{"compound": "hexagonal InFeO3", "system": "P = 12 GPa", "method": "DFT-HSE06", "remark": "not the ground state", "magnetic moment [μB/atom]": 1.00}
{"compound": "TiFeIrZn", "space_group": "F-43m", "method": "DFT-r2SCAN", "remark": "doubtful", "magnetic moment [μB/atom]": 0.41}
{"compound": "Zr2FeIn", "space_group": "P4/mmm", "method": "DFT-PBEsol", "magnetic moment [μB/atom]": 0.16}
{"compound": "CsNdS2", "space_group": "P63/mmc", "method": "Hartree-Fock", "magnetic moment [μB/atom]": 0.75}